Crystal & Symmetry & System & Theory & Result \\
\hline
(010) Sr$_{3}$Pd$_{2}$Sb$_{4}$ surface & #12 & outermost layer Sr$_{3}$Pd$_{2}$Sb$_{4}$, subsurface Sr$_{3}$Pd$_{2}$Sb$_{4}$ & r²SCAN+rVV10 & outer atoms move out from slab middle (Sb) 0.08 Å; outer atoms move out from slab middle (Pd) -0.39 Å \\
(100) Li$_{2}$PtIn surface & #216 & outermost layer a half layer of LiIn, subsurface LiPt & r2SCAN meta-GGA & surface energy 1.08 J/m² \\